Computed values

Crystal  Symmetry  Functional  Remark  top zone-centre optical mode [cm⁻¹]
YPd5Sn  P4/mmm  GGA-PBEsol  without LO-TO splitting  214